Computed values

Crystal; Case; Functional; Remark; Result
In-Ga-Zn oxide (amorphous, 10:1:1 metal atomic ratio); "In atom (bonded to 6 O; to 5 O without the defect; 2.51 Å from the defect) at interstitial H (charge +1; as a hydroxyl; nearest metals In at 2.5 Å, In at 2.6 Å, In at 2.8 Å, In at 2.9 Å and In at 2.9 Å)"; HSE06 on r2SCAN geometries; "such values missed their lab check, which had only other elements; a learned potential made the glass; the structure isn't a minimum in HSE06; includes a lasting rearrangement of the glass"; ¹¹⁵In quadrupole coupling C_Q (eQV_zz/h) -172 MHz
amorphous InGaZnO4; "In atom (bonded to 6 O; to 5 O without the defect; 2.95 Å from the defect) at interstitial H (charge -1; as a hydroxyl; nearest metals Zn at 2.5 Å, Zn at 2.5 Å, Ga at 2.7 Å, In at 2.9 Å and Ga at 3.0 Å)"; HSE06 on r2SCAN geometries; "such values missed their lab check, which had only other elements; a learned potential made the glass; it may ionize in a larger cell; metals trap two of the electrons, and in HSE06 such forms are almost never as stable as charge +1"; ¹¹⁵In quadrupole coupling C_Q (eQV_zz/h) -229 MHz
amorphous In-Ga oxide (In:Ga = 3:1); "In atom (bonded to 6 O; 3.21 Å from the defect) at an O vacancy (charge 0; the missing O was bonded to 1 In and 2 Ga; nearest metals Ga at 1.6 Å, Ga at 1.9 Å, In at 2.0 Å, Ga at 3.2 Å and In at 3.2 Å)"; HSE06 on r2SCAN geometries; "such values missed their lab check, which had only other elements; a learned potential made the glass"; ¹¹⁵In quadrupole coupling C_Q (eQV_zz/h) -282 MHz
In-Ga-Zn oxide (amorphous, 5:1:3 metal atomic ratio); "In atom (bonded to 5 O; to 6 O without the defect; 2.32 Å from the defect) at an O vacancy holding one H (charge +1; as H on metal; the missing O was bonded to 3 In and 1 Zn; nearest metals Zn at 1.8 Å, In at 2.2 Å, In at 2.3 Å, In at 2.5 Å and In at 3.6 Å)"; LAK on r2SCAN geometries; "such values missed their lab check, which had only other elements; a learned potential made the glass"; ¹¹⁵In quadrupole coupling C_Q (eQV_zz/h) -205 MHz
In-Ga-Zn oxide (amorphous, 5:1:6 metal atomic ratio); "In atom (bonded to 6 O; 2.72 Å from the defect) at an O vacancy (charge 0; the missing O was bonded to 2 In and 2 Zn; nearest metals In at 1.4 Å, Zn at 2.2 Å, Zn at 2.6 Å, Zn at 2.6 Å and In at 2.7 Å)"; r2SCAN meta-GGA; "such values missed their lab check, which had only other elements; a learned potential made the glass"; "¹¹⁵In quadrupole coupling C_Q (eQV_zz/h) 222 MHz; quadrupolar asymmetry parameter ηQ 0.83"
In-Ga-Zn oxide (amorphous, 3:1:2 metal atomic ratio); In atom (bonded to 6 O at 2.07 to 2.62 Å), defect-free, melt-quenched sample 6; LAK on r2SCAN geometries; "such values missed their lab check, which had only other elements; a learned potential made the glass"; ¹¹⁵In quadrupole coupling C_Q (eQV_zz/h) -209 MHz
amorphous In-Ga-Zn oxide (In:Ga:Zn = 2:1:1); "In atom (bonded to 5 O and 1 H; to 5 O without the defect; 1.96 Å from the defect) at an O vacancy holding one H (charge +1; as H on metal; the missing O was bonded to 3 In and 1 Ga; nearest metals In at 2.0 Å, Ga at 2.0 Å, In at 2.7 Å, In at 3.3 Å and Ga at 3.6 Å)"; r2SCAN meta-GGA; "such values missed their lab check, which had only other elements; a learned potential made the glass"; "¹¹⁵In quadrupole coupling C_Q (eQV_zz/h) -215 MHz; quadrupolar asymmetry parameter ηQ 0.89"
In-Ga-Zn oxide (amorphous, 1:1:2 metal atomic ratio); "In atom (bonded to 6 O; 3.75 Å from the defect) at an O vacancy (charge 0; the missing O was bonded to 1 In and 3 Zn; nearest metals In at 1.6 Å, Zn at 1.8 Å, Zn at 2.3 Å, Zn at 2.4 Å and Ga at 3.6 Å)"; r2SCAN meta-GGA; "such values missed their lab check, which had only other elements; a learned potential made the glass; the sign means little, as η is near 1"; "¹¹⁵In quadrupole coupling C_Q (eQV_zz/h) -301 MHz; quadrupolar asymmetry parameter ηQ 0.93"